Calculated properties

- Sr3In2Ge (Cmcm): r²SCAN+rVV10 share of sunlight that a flat surface absorbs 53 %, plasmonic quality −ε1/ε2 at 633 nm 0.00, reflectance at 633 nm 45 %, transmittance of daylight through a film 10 nm thick 28 %, contrast of the reflectance between polarisations at 633 nm 24 points
- ScRh6SiP3 (P-6): DFT (r2SCAN) share of sunlight that a flat surface absorbs 48 %, plasmonic quality −ε1/ε2 at 450 nm 0.00, reflectance at 450 nm 47 %, contrast of the reflectance between polarisations at 450 nm 9 points